We ran rMS-RPBEl on a neutral P antisite on the Sb site in Sr4SbP2 (I-42d) (28-atom host supercell, chemical potentials taken from the elemental phases) (remark: doubtful: it includes the strain energy of another functional's geometry) and found that its formation enthalpy is -0.38 eV.
When the (101) facet of La4RhPd (P4/mcc) (film thickness 7.1 Å) is calculated with WC (remark: doubtful: it includes the strain energy of another functional's geometry), the surface energy σ is 1.05 J/m².
When a Zr-for-Ta substitution in TaNbV2O6 (R3) (substitution level 1/4) is calculated with r2SCAN, the a is 5.148 Å, the lattice constant c is 14.59 Å, the average bond length at the dopant site (6 nearest neighbors) is 2.119 Å and the relative change in volume per atom is 0.646 %.
When the (10-10) facet of TaCrGe (P-62m) (film thickness 17.4 Å) is calculated with MACE-MPA-0 (machine-learned potential), the surface energy σ is 2.08 J/m².